Simulation summary

compound; symmetry; case; theory; WF [eV]
CaZn2In2; No. 139; (112) face; r2SCAN; 3.86
zirconium tritelluride (ZrTe3); No. 63; (110) face; r²SCAN+D4; 4.98